Simulation summary

Q: What does CAM-B3LYP give for Lu2ScAlO6 (space group C2/m)?
A: The volume is 11 Å³ per atom.